DFT results

amorphous In-Ga oxide (In:Ga = 1:2), O atom (bonded to 3 Ga at 1.87 to 1.97 Å), defect-free, quenched sample 8 / r²SCAN with semicore states (remark: such values missed their lab check; a learned potential made the glass) / quadrupole coupling C_Q of ¹⁷O: 6.49 MHz
O impurity at the Σ5 (210)[001] symmetric tilt grain boundary in face-centered cubic Al, Γ = 1/0.89 atoms/nm² / r²SCAN (remark: this method missed its lab check) / segregation energy from an interstitial site in bulk Al (negative if bound) (most stable site): -0.23 eV
elementary step SiH<sub>2</sub>SiH<sub>2</sub>* → 2SiH<sub>2</sub>* on CoSi<sub>2</sub>(110) (Co/Si-terminated) / RPBE//rev-vdW-DF2 (remark: the saddle has no imaginary mode on a rigid slab; the barrier may be far too high, as the path may not begin at the reactant's lowest pose) / activation barrier from the adsorbed reactant: 0.93 eV
theta-Al<sub>2</sub>O<sub>3</sub>, silicon–hafnium defect pair (Si<sub>Al</sub>–Hf<sub>Al</sub>), q = -1, S = 1/2, at the Al site with 4 O neighbors (avg. 1.77 Å) and the Al site with 6 O neighbors (avg. 1.93 Å), approximately Cs symmetry / HSE / net spin on all the Al atoms: 0.36 electrons / net spin on all the Hf atoms: 0.31 electrons / net spin on all the O atoms: 0.33 electrons / net spin on all the Si atoms: 0.01 electrons
α-cristobalite SiO<sub>2</sub>(101) surface with 4.9 single silanol groups per nm², band of the Si-O stretch of OH bonded to Si (mixed with the motion of the slab's own bonds; 2 modes per cell) at the reacting site after the step O-HfI3* + H2O → O-HfI2(OH)* + HI (earlier: HfI4 binds at O-H and loses I as HI), 1.6 nm² surface cell / GGA-PBEsol (remark: the product may have lower forms) / mean length of the stretching bonds: 1.626 Å
NiAl (Pm-3m), randomly placed Ag atoms on Al sites, 2.8 defects per 100 lattice sites, i.e. 6% of the Al sublattice, static lattice, directionally averaged / LDA + Kubo-Greenwood on PBEsol geometries / residual resistivity: 5.5 μΩ cm / residual resistivity per defect concentration: 1.9 μΩ cm per % of sites
monoclinic HfO<sub>2</sub>, strontium–carbon defect pair (Sr<sub>Hf</sub>–C<sub>O</sub>), +2 charge state, on the oxygen site with 3 hafnium neighbors between 2.04 and 2.14 Å / r²SCAN / Bader charge of O (one atom 1.6 Å from the defect's centre): -1.32 e / Bader charge of O (one atom 1.9 Å from the defect's centre): -1.27 e / Bader charge of Hf (one atom 2.8 Å from the defect's centre): 2.57 e / Bader charge of O (one atom 2.8 Å from the defect's centre): -1.34 e / Bader charge of O (one atom 2.9 Å from the defect's centre): -1.34 e / Bader charge of Hf (one atom 3.2 Å from the defect's centre): 2.63 e
amorphous In-Ga-Zn oxide (In:Ga:Zn = 2:1:2), O atom (neighbours Zn at 1.86 Å (which has 4 O), Zn at 1.92 Å (4 O), In at 1.99 Å (4 O); 2.61 Å from the defect) at interstitial H (charge -1; as H on metal; nearest metals Zn at 1.7 Å, Zn at 1.8 Å, In at 3.0 Å, Ga at 3.0 Å and In at 3.2 Å) / HSE06 ΔSCF on r²SCAN geometries (remark: not checked against measurements; a learned potential made the glass; usually not the lowest form at this charge; without the cell's charged background, about 0.2 eV higher per unit of positive charge) / core-level O 1s binding-energy shift (relative to its element's mean in the defect-free film): -0.12 eV
layered hexagonal polymorph of AlN (kept unbuckled) with beryllium on 18.8% of the metal sites and 6.25% of the nitrogen sites vacant for charge balance, 0 GPa, Al<sub>39</sub>Be<sub>9</sub>N<sub>45</sub> quasirandom supercell, single configuration / HSE06 on r²SCAN+rVV10 geometries (remark: not checked against measurements) / highest filled level relative to the wurtzite phase's (aligned at the anions): 0.82 eV / lowest empty level relative to the wurtzite phase's (aligned at the anions): 0.10 eV
O diffusion along the coincidence interface of Mo(110) with two sheets of graphene, 16 surface cells on 22 of graphene, rotated 6.2°, with graphene strained by -0.1% and -2.6% / RPBE+D4 (remark: the same calculation in r2SCAN missed its lab check; an idealized interface; its electronic state is unsure; its dispersion energy is unsure) / energy of the substitutional O above the most stable state of O there: 1.47 eV / energy of the interstitial O above the most stable state of O there: 0.00 eV
Ga<sub>2</sub>O<sub>3</sub> in the amorphous phase, Ga atom (bonded to 5 O; 3.68 Å from the defect) at interstitial H (charge -1; as H on metal; nearest metals Ga at 1.5 Å, Ga at 2.6 Å, Ga at 2.6 Å, Ga at 2.7 Å and Ga at 3.4 Å) / HSE06 on r²SCAN geometries (remark: such values missed their lab check; a learned potential made the glass; usually not the lowest form at this charge) / quadrupole coupling C_Q of ⁷¹Ga: -12.9 MHz
adsorbate-free Mo (110) facet, C atom (in C5H5; bonded to H and 2 C, and to Mo of the surface) of the adsorbed product of the step CoCp2 → Co(C5H5)* + C5H5*, adsorption density 0.89 nm⁻² / PBEsol ΔSCF on r²SCAN+rVV10 geometries (remark: not checked against measurements; the product may have lower forms) / core-level C 1s binding-energy shift (relative to C bonded to 4 H in gaseous CH4, after adding the adsorbate-free surface's work function): -1.93 eV
TiAlN<sub>2</sub> (I4<sub>1</sub>/amd), gallium diffusion by exchange with a vacancy, ordered-alloy cell, substitutional defect at N as a complex with a N monovacancy / PBEsol on r²SCAN geometries (remark: the same calculation in r2SCAN missed its lab check; diffusion in real samples may be far faster) / activation energy of diffusion with equilibrium vacancies (against N2): 6.39 eV
initially clean HfN(100) after adsorption of 19.6 F atoms per nm², 0.81 nm² supercell / r²SCAN+rVV10 (remark: a rebuilt layer, which a real surface needn't reach; from a provisional projection; the slab may be too thin) / mean ICOHP of the intact back bonds to N before the modification (lifted surface Hf bonded to 1 F of the added atoms): -3.45 eV / mean ICOHP of the intact back bonds to N after the modification (lifted surface Hf bonded to 1 F of the added atoms): -3.54 eV
the first transition state in the aqueous cleavage of the Si-O bond of Si(OH)3-OB(OH)2 (a cluster model of borosilicate glass) by HF2⁻ with NH4⁺, 3 further explicit waters, etchant at 1 mol/L, its parts already together, associative path; at this point: Si-F forms / ωB97M-V/SMD//B3LYP-D4 / Si-O Wiberg bond order (bond to the leaving group): 0.62 / intrinsic atomic orbital charge on the central Si: 1.92 e / intrinsic atomic orbital charge on the leaving O: -0.89 e / Si-F Wiberg bond order (forming bond): 0.22
amorphous Ga-Zn oxide (Ga:Zn = 2:1), Zn atom (bonded to 4 O; 3.79 Å from the defect) at an O vacancy (charge +2; the missing O was bonded to 2 Ga and 1 Zn; nearest metals Ga at 1.9 Å, Ga at 2.0 Å, Zn at 2.0 Å, Zn at 3.2 Å and Ga at 3.3 Å) / r²SCAN (remark: not checked against measurements; a learned potential made the glass; includes a lasting rearrangement of the glass; without the cell's charged background, about 0.2 eV higher per unit of positive charge; with the core hole its sign may differ) / initial-state Zn 1s binding-energy shift (relative to its element's mean in the defect-free film): -0.15 eV / initial-state Zn 1s binding-energy shift (relative to the same atom without the defect): 0.14 eV